Crystal  Symmetry  Method  V/N [Å³/atom]
Si₈BAs  P1, No. 1  r²SCAN  19